Formula, Symmetry, System, Theory, Remark, Result
barium strontium arsenide BaSr2As2, P-3m1, self-trapped electron polaron, r²SCAN+rVV10, no self-trapped carrier was found, trapping energy 0.00 eV
Al4SiC4, P6_3mc, self-localized hole, DFT-r2SCAN, no self-trapped carrier was found, trapping energy 0.00 eV
magnesium mercury telluride MgHg3Te4, P-43m, self-localized hole, r²SCAN+rVV10, no self-trapped carrier was found, trapping energy 0.00 eV
LiBO2, I-42d, self-trapped electron, DFT-r2SCAN, no self-trapped carrier was found, trapping energy 0.00 eV
Sr3Ge2B6O16, P-1, self-localized hole, DFT-r2SCAN, -, trapping energy 1.06 eV; level above valence band 2.47 eV; distortion energy 1.41 eV
sodium platinum hydride Na2PtH6, Fm-3m, self-trapped electron polaron, DFT-r2SCAN, no self-trapped carrier was found, trapping energy 0.00 eV
strontium calcium oxide Sr2CaO3, P-3m1, self-localized hole, DFT-r2SCAN, -, trapping energy 0.35 eV; level above valence band 1.14 eV; distortion energy 0.79 eV; hopping barrier 0.08 eV
sodium arsenide Na3As, P6_3/mmc, self-localized hole, DFT-r2SCAN, no self-trapped carrier was found, trapping energy 0.00 eV
Ba2MgSi2O7, P-421m, self-trapped hole, DFT-r2SCAN, -, trapping energy 0.83 eV; level above valence band 2.04 eV; distortion energy 1.21 eV
Nb2Cs5S4Cl9, Immm, self-localized hole, r²SCAN+rVV10, -, trapping energy 0.40 eV; level above valence band 0.94 eV; distortion energy 0.54 eV
Zn4TeSe3, P-43m, self-localized hole, r²SCAN+rVV10, no self-trapped carrier was found, trapping energy 0.00 eV
delafossite RhCuO2, R-3m, self-trapped electron polaron, DFT-r2SCAN, no self-trapped carrier was found, trapping energy 0.00 eV
Ba4Zr3O10, I4/mmm, self-trapped hole, DFT-r2SCAN, -, trapping energy 0.51 eV; level above valence band 1.55 eV; distortion energy 1.04 eV; hopping barrier 0.10 eV
GaPSeS3, P1, self-trapped electron polaron, DFT-r2SCAN, -, trapping energy 0.23 eV; level below conduction band 1.35 eV; distortion energy 1.12 eV
3C-AlN, -, self-localized hole, DFT-r2SCAN, no self-trapped carrier was found, trapping energy 0.00 eV
Ga4HgAs4Se, R3m, self-localized hole, r²SCAN+rVV10, no self-trapped carrier was found, trapping energy 0.00 eV
La3Mo4O16F, P-1, self-trapped electron, DFT-r2SCAN, -, trapping energy 1.06 eV; level below conduction band 2.41 eV; distortion energy 1.35 eV
Y2O4, C2/m, self-localized hole, DFT-r2SCAN, -, trapping energy 0.85 eV; level above valence band 2.13 eV; distortion energy 1.28 eV
vanadium oxide V2O5, C2/m, self-localized hole, r²SCAN+rVV10, -, trapping energy 0.32 eV; level above valence band 1.04 eV; distortion energy 0.72 eV; hopping barrier 0.08 eV
lanthanum copper selenide LaCuSe2, P2_1/c, self-localized hole, DFT-r2SCAN, no self-trapped carrier was found, trapping energy 0.00 eV
BaSrMgSi2O7, P21, self-trapped hole, DFT-r2SCAN, -, trapping energy 0.84 eV; level above valence band 2.20 eV; distortion energy 1.36 eV
Bi2Se3O9, P2_1/c, self-localized hole, DFT-r2SCAN, -, trapping energy 0.66 eV; level above valence band 1.85 eV; distortion energy 1.19 eV; hopping barrier 0.34 eV
pyrite PtP2, -, self-trapped electron polaron, DFT-r2SCAN, no self-trapped carrier was found, trapping energy 0.00 eV
BiCuO2, P21/m, self-trapped hole, r²SCAN+rVV10, no self-trapped carrier was found, trapping energy 0.00 eV
cadmium zinc sulfide Cd2ZnS3, Imm2, self-localized hole, DFT-r2SCAN, no self-trapped carrier was found, trapping energy 0.00 eV
indium gallium fluoride In2GaF5, C2/c, self-trapped electron polaron, r²SCAN+rVV10, -, trapping energy 0.45 eV; level below conduction band 1.28 eV; distortion energy 0.83 eV
calcium copper oxide CaCu2O4, I4_1/a, self-trapped electron polaron, DFT-r2SCAN, no self-trapped carrier was found, trapping energy 0.00 eV
3R-MoSe2, -, self-trapped electron polaron, r²SCAN+rVV10, no self-trapped carrier was found, trapping energy 0.00 eV
Ag2SnTeSe2, Cmc21, self-trapped electron, r²SCAN+rVV10, no self-trapped carrier was found, trapping energy 0.00 eV
Rb2AgNbS4, Fddd, self-trapped electron, r²SCAN+rVV10, -, trapping energy 0.17 eV; level below conduction band 0.55 eV; distortion energy 0.38 eV
stannite SnBeCu2S4, -, self-localized hole, DFT-r2SCAN, no self-trapped carrier was found, trapping energy 0.00 eV
C16H14N4O6, P2_1/c, self-localized hole, r²SCAN+rVV10, -, trapping energy 0.54 eV; level above valence band 1.12 eV; distortion energy 0.58 eV; hopping barrier 0.54 eV